vapor-phase conversion of RhCl(CO)₂ into RhHClI(CO)₂ via HI oxidative addition by ωB97M-V//ωB97X-D3(BJ) (remark: this method missed its lab check on transition metals' reaction enthalpies) → 298 K reaction enthalpy -81.3 kJ mol⁻¹, Gibbs free energy of reaction at 100 °C and 1 bar -26.9 kJ mol⁻¹, Gibbs free energy of reaction at 200 °C and 1 bar -11.8 kJ mol⁻¹, Gibbs free energy of reaction at 300 °C and 1 bar 3.1 kJ mol⁻¹, Gibbs free energy of reaction at 400 °C and 1 bar 18.1 kJ mol⁻¹
free pair of neutral strontium and tantalum atoms, lowest state found, head-on (180° c.m. scattering), c.m. energies by scalar-relativistic MP2 (remark: not checked against measurements; lacks spin-orbit coupling, which matters here) → minimum internuclear distance at a collision energy of 3 eV 1.999 angstrom, minimum internuclear distance at a collision energy of 10 eV 1.726 angstrom, minimum internuclear distance at a collision energy of 30 eV 1.470 angstrom, minimum internuclear distance at a collision energy of 100 eV 1.183 angstrom
a-Si₂N₂O with NH₂, OH and NH surface densities of 1.7, 3.4 and 3.4 nm⁻², reaction C3H9OSi* + H* → C3H10OSi at a full inhibitor layer of (dimethylamino)trimethylsilane (bound by SiMe3(NMe2) + H* → SiC3H9* + C2H7N; 2.5 per nm²), 1.18 nm² surface unit cell by r²SCAN+rVV10 (remark: this method missed its lab check on layers' densities and losses; its edge-sharing tetrahedra may be unusually reactive; one patch of a glass that a learned potential made; the slab has a lower form) → reaction energy including product desorption 3.98 eV
RuO₄* on NH-precovered Ru(0001), 5.9 NH nm⁻², 1.02 nm² surface supercell by RPBE//rev-vdW-DF2 (remark: the same calculation in rev-vdW-DF2 missed its lab check on clean surfaces; an adsorbed state may be short-lived) → E_ads (negative if bound) -1.92 eV